crystal & symmetry & method & ρλ along the worst axis [×10⁻¹⁶ Ω m²] \\
\hline
Ti$_3$PdN & Cmcm & r²SCAN & 17.8 \\
Ca$_3$AgZn$_3$ & C2/m & r²SCAN & 29.4 \\